Formula & Symmetry & Case & Functional & Remark & Static dielectric constant & expt. \\
\hline
MgCaSrPAs & Cmc2$_1$ & - & DFT (r2SCAN) & - & 14.4 & - \\
Al$_5$P$_4$As & I$\bar{4}$m2 & - & DFT (PBEsol) & - & 10.8 & - \\
MgLu2SnO6 & R-3 & - & DFT (PBEsol) & - & 12.5 & - \\
Cd$_3$BeS$_2$Se$_2$ & R3m & +0.5% biaxial strain in the (10-10) plane & DFT (PBEsol) & doubtful & 10.3 & - \\
CaBa$_2$H$_6$ & P$\bar{3}$m1 & - & DFT (PBEsol) & - & 46.1 & - \\
AlGa$_5$In$_2$P$_8$ & P3m1 & - & DFT (PBEsol) & doubtful & 12.5 & - \\
NbHfLaO$_6$ & P$\bar{3}$1c & +1% biaxial strain in the (0001) plane, other dimensions held & r2SCAN+D3(BJ)-ATM & - & 32.1 & - \\
Cu$_2$BeI$_4$ & I$\bar{4}$2m & - & DFT (r2SCAN) & - & 6.2 & - \\
CaHfGeO5 & C2/c & +1% biaxial strain in the (001) plane & DFT (PBEsol) & - & 21.8 & - \\
magnesium selenide (MgSe) & R3m & - & DFT (r2SCAN) & - & 6.7 & - \\
B$_3$PAsSb & P3m1 & - & DFT (PBEsol) & - & 10.7 & - \\
LiTaF6 & C2/m & on the lattice of LiVF6 & DFT (r2SCAN) & - & 5.9 & - \\
Ba$_2$PCl & R$\bar{3}$m & - & DFT (PBEsol) & doubtful & 16.9 & - \\
AcCsSeS & P2/m & - & DFT (PBEsol) & - & 12.8 & - \\
K2SrSnS4 & I-42m & -4.5% biaxial strain in the (001) plane & DFT (PBEsol) & - & 9.8 & - \\
aluminum antimonate (AlSbO$_4$) & P3$_1$21 & - & r2SCAN+D4 & - & 5.7 & AlSbO4 (P42/mnm): static permittivity = 6.3 (ceramic, at 4 GHz) \\